DFT results

| compound | system | functional | remark | result |
|---|---|---|---|---|
| gas-phase dissociative ionization e⁻ + Mo(NtBu)(OH) → Mo(OH) + NtBu⁺ (rearranged) + 2 e⁻ | - | ωB97M-V//ωB97X-D3(BJ) | not checked against measurements | thermochemical reaction threshold ΔE(0 K) 10.74 eV |
| amorphous In-Ga-Zn oxide (In:Ga:Zn = 1:1:4) | Zn atom (bonded to 4 O; 2.68 Å from the defect) at interstitial H (charge -1; as H on metal; nearest metals Zn at 1.7 Å, Zn at 1.8 Å, Zn at 2.2 Å, Zn at 2.7 Å and Zn at 2.9 Å) | LAK on r²SCAN geometries | such values missed their lab check; a learned potential made the glass; usually not the lowest form at this charge | C_Q(⁶⁷Zn) 23.2 MHz |